Computed values

| formula | symmetry | system | theory | remark | result |
|---|---|---|---|---|---|
| NiSi | Pmmn | (100) surface, 8.8 Å film | r²SCAN | - | average DOS within approximately ±0.2 eV of the Fermi level 0.375 states/eV per atom |
| NiNb2S4Se2 | #12 | ultrathin sheet, 1-layer slab | SG4 | - | average DOS within approximately ±0.2 eV of the Fermi level 0.199 states/eV per atom |
| InSn2 | #139 | - | LDA+SOC | - | average DOS within approximately ±0.2 eV of the Fermi level 0.529 states/eV per atom |
| tricopper silicide(0001) surface | #194 | 10.2-Å-thick slab | r²SCAN | - | average DOS within approximately ±0.2 eV of the Fermi level 0.362 states/eV per atom |
| Au3Ag2(110) surface | #83 | 9.0-Å-thick slab | DFT-LDA | doubtful | average DOS within approximately ±0.2 eV of the Fermi level 0.328 states/eV per atom |
| Sc2HfGa | #123 | - | HSE12s | - | average DOS within approximately ±0.2 eV of the Fermi level 0.771 states/eV per atom |
| Ba2RhPdGa | #129 | - | HSE12 | doubtful | average DOS within approximately ±0.2 eV of the Fermi level 0.322 states/eV per atom |
| CoNi2Cu2Al5 | P4mm | - | HSE | - | average DOS within approximately ±0.2 eV of the Fermi level 0.198 states/eV per atom; maximum atom-resolved spin moment 1.216 μ_B |
| Y3AgZn2(110) surface | #123 | 5.0-Å-thick slab | r²SCAN | - | average DOS within approximately ±0.2 eV of the Fermi level 1.237 states/eV per atom |
| BaLa3 | P4/mmm | (110) surface, 13.1 Å film | r²SCAN+SOC | - | average DOS within approximately ±0.2 eV of the Fermi level 1.721 states/eV per atom |
| IrGaGe2(110) surface | #63 | 3.6-Å-thick slab | BLYP | doubtful | average DOS within approximately ±0.2 eV of the Fermi level 0.347 states/eV per atom |
| Ta2MoSi2 | #127 | - | GGA-PBEsol | - | average DOS within approximately ±0.2 eV of the Fermi level 0.582 states/eV per atom; shear modulus (VRH average) 128.8 GPa; VRH-averaged elastic modulus E 325.7 GPa; C11 405.4 GPa; C12 150.4 GPa; C13 166.5 GPa |
| CaAu3Sn3(010) surface | #11 | 7.0-Å-thick slab | GGA-PBEsol | - | average DOS within approximately ±0.2 eV of the Fermi level 0.324 states/eV per atom |
| NiAlGe(110) surface | #216 | 5.9-Å-thick slab | HSE | - | average DOS within approximately ±0.2 eV of the Fermi level 0.297 states/eV per atom |
| Ag7Cu3(110) surface | #99 | 6.0-Å-thick slab | r²SCAN | doubtful | average DOS within approximately ±0.2 eV of the Fermi level 0.286 states/eV per atom |
| ZrNb2Te6 | #12 | ultrathin sheet, 2 ML | HSE06+D3(BJ) | doubtful: the cells may differ in a second way, such as a distortion that only some of them made, so their differences needn't come from the stated change | average DOS within approximately ±0.2 eV of the Fermi level 0.512 states/eV per atom |